Compound; System; Theory; Remark; Transition-state energy (relative to the separated reactants) [eV]; Activation barrier (from the adsorbed state) [eV]; Shift of the transition-state energy by the inhibitor (inhibited less uninhibited surface, each at its best site) [eV]; Reaction energy (from the separated reactants to the adsorbed products) [eV]
amorphous SiO₂ surface with an OH density of 4.1 nm⁻²; "reaction O-H* + Ru(tmm)(CO)3 → O-Ru(CO)3(tmm·H)* (Ru(tmm)(CO)3 = tricarbonyl(trimethylenemethane)ruthenium) at a full inhibitor layer of (dimethylamino)dimethyl(3,3,3-trifluoropropyl)silane (bound by SiMe2(C2H4CF3)(NMe2) + H* → SiC5H10F3* + C2H7N; 2.1 per nm²), less one molecule per cell,, slab cell with a surface area of 1.45 nm²"; HSE06-D3(BJ)//r²SCAN+rVV10; "not checked against measurements; one patch of a glass that a learned potential made; the slab has a lower form"; 0.73; 1.48; 0.61; -0.57